First-principles data

[r²SCAN+U] orthorhombic Mg14NiMnO16 in Pmmm: electrons per atom (filled shells, Ni 3d) = 8.3, band centre from the valence band top (filled shells, Ni 3d) = -3.83 eV, electrons per atom (filled shells, Mn 3d) = 5.2, band centre from the valence band top (filled shells, Mn 3d) = -2.62 eV, electrons per atom (filled shells, O 2p) = 5.5, band centre from the valence band top (filled shells, O 2p) = -3.97 eV
[r2SCAN] Sr2NiGa3Ge4 in P-4m2: electrons per atom (filled shells, Ge 4s) = 1.4, band centre from the Fermi level (filled shells, Ge 4s) = -8.71 eV, electrons per atom (filled shells, Ge 4p) = 3.0, band centre from the Fermi level (filled shells, Ge 4p) = -3.50 eV
[r2SCAN] hexagonal Gd2OSeF2 in P6_3/m: electrons per atom (filled shells, Gd 5d) = 1.3, band centre from the valence band top (filled shells, Gd 5d) = -3.72 eV, electrons per atom (filled shells, Gd 4f) = 7.1, band centre from the valence band top (filled shells, Gd 4f) = -3.89 eV, electrons per atom (filled shells, O 2p) = 4.8, band centre from the valence band top (filled shells, O 2p) = -2.82 eV
[r2SCAN] tetragonal Hf2TiIn in P4/mmm: electrons per atom (filled shells, In 5p) = 2.5, band centre from the Fermi level (filled shells, In 5p) = -2.79 eV
[r2SCAN] rhombohedral Mo3S3Br in R-3: electrons per atom (filled shells, Mo 4d) = 5.2, band centre from the Fermi level (filled shells, Mo 4d) = -2.75 eV, electrons per atom (filled shells, S 3p) = 4.4, band centre from the Fermi level (filled shells, S 3p) = -3.96 eV, electrons per atom (filled shells, Br 4p) = 5.2, band centre from the Fermi level (filled shells, Br 4p) = -4.33 eV
[r2SCAN] orthorhombic NbCuGaAl in Pmmm: electrons per atom (filled shells, Nb 4d) = 4.7, band centre from the Fermi level (filled shells, Nb 4d) = -2.52 eV, electrons per atom (filled shells, Cu 3d) = 9.7, band centre from the Fermi level (filled shells, Cu 3d) = -3.40 eV, electrons per atom (filled shells, Ga 4s) = 1.0, band centre from the Fermi level (filled shells, Ga 4s) = -7.46 eV
[r2SCAN] orthorhombic YCoH4 in Cmcm: electrons per atom (filled shells, Y 4d) = 2.0, band centre from the valence band top (filled shells, Y 4d) = -5.10 eV, electrons per atom (filled shells, Co 3d) = 7.9, band centre from the valence band top (filled shells, Co 3d) = -2.82 eV, electrons per atom (filled shells, H 1s) = 1.2, band centre from the valence band top (filled shells, H 1s) = -6.56 eV
[r2SCAN] monoclinic Y4Ni2GaGe4 in C2/m: electrons per atom (filled shells, Y 4d) = 2.1, band centre from the Fermi level (filled shells, Y 4d) = -2.51 eV, electrons per atom (filled shells, Ni 3d) = 8.9, band centre from the Fermi level (filled shells, Ni 3d) = -1.99 eV, electrons per atom (filled shells, Ga 4s) = 1.2, band centre from the Fermi level (filled shells, Ga 4s) = -6.33 eV
[r2SCAN] monoclinic Li2ReH9 in Cm: electrons per atom (filled shells, Re 5d) = 6.1, band centre from the valence band top (filled shells, Re 5d) = -1.76 eV, electrons per atom (filled shells, H 1s) = 1.2, band centre from the valence band top (filled shells, H 1s) = -1.90 eV
[r²SCAN+rVV10] orthorhombic NH4Be(NH3)F3·NH3 in P2_12_12_1: electrons per atom (filled shells, N 2p) = 4.3, band centre from the valence band top (filled shells, N 2p) = -4.64 eV, electrons per atom (filled shells, H 1s) = 0.5, band centre from the valence band top (filled shells, H 1s) = -5.82 eV, electrons per atom (filled shells, F 2p) = 5.7, band centre from the valence band top (filled shells, F 2p) = -2.59 eV
[r²SCAN+U] monoclinic La2CuPtO6 in P2_1/c: electrons per atom (filled shells, La 5d) = 1.1, band centre from the valence band top (filled shells, La 5d) = -3.43 eV, electrons per atom (filled shells, La 4f) = 0.2, band centre from the valence band top (filled shells, La 4f) = -2.34 eV, electrons per atom (filled shells, Cu 3d) = 9.2, band centre from the valence band top (filled shells, Cu 3d) = -3.97 eV
[r²SCAN+U] CuGaF5 in Immm: electrons per atom (filled shells, Cu 3d) = 9.1, band centre from the valence band top (filled shells, Cu 3d) = -2.49 eV, electrons per atom (filled shells, Ga 4s) = 0.4, band centre from the valence band top (filled shells, Ga 4s) = -6.29 eV, electrons per atom (filled shells, Ga 4p) = 0.5, band centre from the valence band top (filled shells, Ga 4p) = -3.88 eV
[r²SCAN+rVV10] C15H11N3O3 in P-1: electrons per atom (filled shells, N 2p) = 2.7, band centre from the valence band top (filled shells, N 2p) = -5.86 eV
[r²SCAN+rVV10] triclinic ZnGeF4 in P-1: electrons per atom (filled shells, Zn 3d) = 9.9, band centre from the valence band top (filled shells, Zn 3d) = -4.08 eV, electrons per atom (filled shells, Ge 4s) = 1.7, band centre from the valence band top (filled shells, Ge 4s) = -3.77 eV, electrons per atom (filled shells, Ge 4p) = 1.0, band centre from the valence band top (filled shells, Ge 4p) = -3.43 eV
[r²SCAN+rVV10] antiperovskite Ba3SnO in Pm-3m: electrons per atom (filled shells, Ba 5p) = 5.9, band centre from the Fermi level (filled shells, Ba 5p) = -14.11 eV, electrons per atom (filled shells, Sn 5s) = 1.7, band centre from the Fermi level (filled shells, Sn 5s) = -6.41 eV, electrons per atom (filled shells, Sn 5p) = 4.3, band centre from the Fermi level (filled shells, Sn 5p) = -1.08 eV
[r2SCAN] Y2AuGa in P21/m: electrons per atom (filled shells, Y 4d) = 1.9, band centre from the Fermi level (filled shells, Y 4d) = -2.18 eV, electrons per atom (filled shells, Au 5d) = 9.5, band centre from the Fermi level (filled shells, Au 5d) = -5.21 eV, electrons per atom (filled shells, Ga 4s) = 1.3, band centre from the Fermi level (filled shells, Ga 4s) = -6.20 eV